InGaZnO$_{4}$ (amorphous), O atom (bonded to 1 In and 2 Ga; 3.13 Å from the defect) at interstitial H (charge +1; as a hydroxyl; nearest metals Ga at 2.4 Å, Zn at 2.5 Å, In at 2.7 Å, Ga at 2.8 Å and In at 3.1 Å); r²SCAN (remark: such values missed their lab check; a learned potential made the glass); ¹⁷O QCC (C_Q) 4.02 MHz; quadrupolar asymmetry 0.42